With DFT-LDA, we obtain for a (11-20)-oriented slab of Fe6Co (thickness ≈ 10 Å, indexed as {321} in the underlying cubic cell, Ru substituted for the outermost Fe) a net magnetization of 1.95 μB/atom.